According to PBEsol + Landauer transport, F at the asymmetric 52.2° grain boundary (3 -4 0)/(2 -11 10) (Σ75) in fcc Cu (lowest arrangement found, 8.34 solute atoms per nm²) (remark: the same calculation in r2SCAN missed its lab check on pure metals' clean boundaries; the solute changed the boundary's structure) has a Δγ_GB (specific resistance change from the clean GB) of 0.933 fΩ m², an areal resistance of 1.13 fΩ m², a mean reflection coefficient for electrons of 56.9 % and a Landauer conductance divided by cross-sectional area of 0.5042 ×10¹⁵ S/m².

According to LAK + Landauer transport, nickel on the Co sublattice at the Σ11 (113)[1-10] symmetric tilt grain boundary in fluorite CoSi2 (1.07 solute atoms per nm²) (remark: the same calculation in r2SCAN missed its lab check on pure metals' clean boundaries; the solute hardly binds there; the solute's site lies off the boundary plane; may not be converged) has a Δγ_GB (specific resistance change from the clean GB) of 0.090 fΩ m², an areal resistance of 2.15 fΩ m², a mean reflection coefficient for electrons of 63.1 % and a Landauer conductance divided by cross-sectional area of 0.2930 ×10¹⁵ S/m².